First-principles data

Within r2SCAN, TaNb₂Rh₅ (Pbam, orthorhombic) is found to have an E_f of -0.5 eV per atom.

Na2CuZnF8 (Cmmm) was studied in r2SCAN, where its E_f equals -2.2 eV per atom.

Within r2SCAN, LaMgAgSn₂ (I-4m2, tetragonal) is found to have an E_f of -0.5 eV per atom.

Within r2SCAN, CoGaCr4S8 (F-43m) is found to have an E_f of -1.0 eV per atom.